Simulation summary

We ran r2SCAN on Li$_{2}$MgCrF$_{7}$ in Ima2, no. 46 and found that its magnetization M is 0.3 μ_B/atom.
When YAl$_{2}$N$_{3}$ in Cmc2$_{1}$, no. 36 (uniaxial [010] strain of -2%) is calculated with PBEsol, the directionally averaged hole effective mass (harmonic mean) is 1.195 m₀, the strain energy per atom is 2.567 meV/atom and the uniaxial stress (tension positive) is -3.214 GPa.
We ran PBEsol on IrPtCo$_{2}$Cu$_{2}$ in P3m1, no. 156 and found that its magnetization M is 0.6 μ_B/atom.
We ran WC on tin in Imma, no. 74 and found that its density of states within about 0.4 eV of the Fermi energy is 0.518 states/eV per atom.